Computed values

compound & system & theory & remark & result \\
\hline
H-passivated Si(111) (initially one H per top-layer Si) with HCl added at a coverage of 5.2 nm⁻² & recoil ejection of Cl from the surface, kick along the outward normal to the Cl atom, which has 1 Cl-Si bond to the surface and is outermost, 1.15 nm² cell at 0 K, one trajectory after a recoil of 6.204 eV & r²SCAN molecular dynamics & - & local magnetic moment in the atomic spheres of the Cl at 9.27 fs 0.00 μB; local magnetic moment in the atomic spheres of the Cl at 20.02 fs 0.00 μB; local magnetic moment in the atomic spheres of the Cl at 32.65 fs 0.00 μB; local magnetic moment in the atomic spheres of the Cl at 45.85 fs 0.00 μB; local magnetic moment in the atomic spheres of the Cl at 63.45 fs 0.44 μB; local magnetic moment in the atomic spheres of the Cl at 83.25 fs 0.49 μB \\
amorphous HfO2 with 6.7 OH per nm², then modified (OH replaced by Cl: 0.8 per nm²) & recoil ejection of Cl from the surface, kick along the outward normal to the Cl atom, which has 1 Cl-Hf bond to the surface and is outermost, 1.19 nm² cell at 0 K, one trajectory after a recoil of 6.414 eV & r²SCAN molecular dynamics & the fragment may still share charge with the slab where its flight was stopped; a learned potential made the glass & local magnetic moment in the atomic spheres of the Cl at 8.8 fs 0.00 μB; local magnetic moment in the atomic spheres of the Cl at 17.8 fs 0.00 μB; local magnetic moment in the atomic spheres of the Cl at 28.3 fs 0.00 μB; local magnetic moment in the atomic spheres of the Cl at 38.8 fs 0.00 μB; local magnetic moment in the atomic spheres of the Cl at 50.8 fs 0.00 μB \\